| Compound | Symmetry | Theory | Remark | Lowest optical phonon at the zone centre (negative if imaginary) [cm⁻¹] |
|---|---|---|---|---|
| Co7NiGe4 | C2/m | SevenNet-l3i5 (machine-learned potential) | - | 90.04 |
| MnCo4Ge6 | I-42m | PBEsol | - | 89.05 |
| AuBaMg | P4/nmm, no. 129 | WC | doubtful: it relaxed to a cell whose proportions differ from the given one's by over 8% | 53.89 |
| IrMo3V4 | P4/mmm, no. 123 | SevenNet-0 (machine-learned potential) | - | 54.31 |
| SrIr2SiGe | I4mm | PBEsol | - | 125.7 |
| GeH2Sr3 | Cmcm, no. 63 | PET-OMat-S (machine-learned potential) | - | 51.37 |
| InNNi2Sc | P4/mmm, no. 123 | PET-OMat-S (machine-learned potential) | - | 67.42 |
| Lu3O3Sb | C2/m, no. 12 | PBEsol | - | 53.52 |
| NbTe4Ti2 | C2/m, no. 12 | PET-OMat-S (machine-learned potential) | - | 72.40 |
| CdHfN2 | P3m1, no. 156 | PBEsol | - | 63.52 |
| V7Pd9 | I4/mmm | PBEsol | - | 90.80 |
| ordered Pb2CdSe2.5Te0.5 | P-3m1, no. 164 | HSE06 | - | 24.26 |